| Formula | Symmetry | System | Theory | Calculated bandgap [eV] |
|---|---|---|---|---|
| ordered Cd0.25Hg0.75Se0.5Te0.5 | Cmm2, #35 | on the lattice of MgHg3Se2Te2 | DFT-PBEsol | 0.00 |
| K2ZrTaN6 | P4/mmm, #123 | P4/mmm order with 67% unlike pairs | DFT-HSE06 | 0.00 |
| Na2ScBiSe2S2 | P2/m, #10 | - | LC-ωPBE | 6.74 |
| Mg3In2Si3 | Immm, #71 | - | DFT-PBEsol | 0.00 |
| NiGe2 (nickel digermanide) | C2/m, #12 | +3% uniaxial strain along [100] | r2SCAN+rVV10 | 0.00 |
| NbRu2Al | Pm-3m, #221 | - | DFT-HSE06 | 0.00 |
| Sc2FeVO6 | R3 | -1.6% biaxial strain in the (0001) plane | DFT-r2SCAN | 0.00 |
| La3FeAl2O9 | Cmmm | -0.8% uniaxial strain along [010] | DFT-r2SCAN | 0.39 |